Calculated properties

crystal, space group, case, theory, remark, result
wurtzite zinc oxide, -, "technetium dopant on a zinc site, charge +1, spin 2, about Cs symmetry, nucleus: Zn with 4 O at 1.95 to 1.96 Å, 3.41 Å from the atom with the most spin, mean of 2 alike", DFT-HSE06, -, quadrupole coupling eQVzz/h of ⁶⁷Zn 6.39 MHz; field-gradient asymmetry η 0.47; net spin on the atom (in its Voronoi cell) 0.010 electrons; net s spin on the atom (in its PAW sphere) 0.003 electrons; net p spin on the atom (in its PAW sphere) 0.003 electrons; net d spin on the atom (in its PAW sphere) 0.004 electrons
bare α-Al2O3(1-102), -, "surface O atom (bonded to H and 3 Al; donating an H bond to F; 0.2 Å above the adsorbate-free surface's top heavy atom) beside reacted HF (split into F (on Al) and H (on O)), coverage 0.82 per nm²", PBEsol ΔSCF on r2SCAN+rVV10 geometries, "its lab check passed, but had no case like this; other products may be lower", "core-level O 1s binding energy (from the vacuum level of the adsorbate-free surface, calibrated to one measured line) 537.96 eV; core-level O 1s binding-energy shift (relative to the substrate's own line) 1.83 eV"
wurtzite gallium mononitride, -, "Li_i-Mn_Ga associate, charge 0, spin 5/2, about Cs symmetry, nucleus: Ga with 4 N at 1.92 to 1.96 Å, 3.18 Å from the atom with the most spin, mean of 2 alike", r2SCAN on HSE06 geometries, the isotropic part lacks core polarization; in a test radical the isotropic part was over 25% off the all-electron value, isotropic ⁶⁹Ga hyperfine coupling a 8.34 MHz; axial ⁶⁹Ga hyperfine coupling b (A∥ = a + 2b) 0.51 MHz
gaseous SiMe(OEt)3, -, name: triethoxy(methyl)silane, G0W0@ωB97X-D3(BJ)//ωB97X-D3(BJ), -, "binding energy of occupied level 1 (counted from the highest, with levels of like energy grouped) 10.4 eV; binding energy of occupied level 2 (counted from the highest, with levels of like energy grouped) 10.9 eV; binding energy of occupied level 3 (counted from the highest, with levels of like energy grouped) 11.3 eV; binding energy of occupied level 4 (counted from the highest, with levels of like energy grouped) 11.8 eV; binding energy of occupied level 5 (counted from the highest, with levels of like energy grouped) 12.4 eV; binding energy of occupied level 6 (counted from the highest, with levels of like energy grouped) 13.3 eV"
(111) face of bare rhodium, -, "ordered monolayer of the phosphonic acid C8H19O3P (R-PO(OH)2 → RPO3* + H2, R = octyl), surface density 4.02 molecules per nm², 1 in each cell", rev-vdW-DF2, this kind of calculation missed its lab check; such tilts were far too large, tilt of the tails from the surface normal 44 degrees
tetragonal strontium titanium trioxide, -, "vanadium on the Ti site, charge -1, spin 1, about C1 symmetry, nucleus: Ti with 6 O at 1.85 to 2.04 Å, 3.87 Å from the atom with the most spin", r2SCAN on HSE06 geometries, not checked against measurements; some of the distortion may be the host's own, quadrupole coupling eQVzz/h of ⁴⁷Ti -17.3 MHz
the gas-phase protolysis RhCl3 + (CH3)3CNH2 → Rh((CH3)3CNH)Cl2 + HCl, -, -, transition-state theory with Eckart tunneling on ωB97M-V//ωB97X-D3(BJ), "this method missed its lab check on rates; a ground state's spin is unsure; needs a change of spin, so may be far slower; overstated, as the saddle lies below the reactants; the pair may be trapped as a complex", "log10 of the rate constant in cm³ molecule⁻¹ s⁻¹ (100 °C, singlet path, high-pressure limit) -11.5; log10 of the rate constant in cm³ molecule⁻¹ s⁻¹ (200 °C, singlet path, high-pressure limit) -12.3; log10 of the rate constant in cm³ molecule⁻¹ s⁻¹ (300 °C, singlet path, high-pressure limit) -12.8; log10 of the rate constant in cm³ molecule⁻¹ s⁻¹ (400 °C, singlet path, high-pressure limit) -13.1"
ordered Ga0.125Al0.875N, "Cm, #8", "Pb_Al center, ordered alloy, Wyckoff position 2a, coordinated by 4 N at an average distance of 1.90 Å", DD-RSH-CAM, this method missed its lab check, highest stable charge 1 e; lowest stable charge -1 e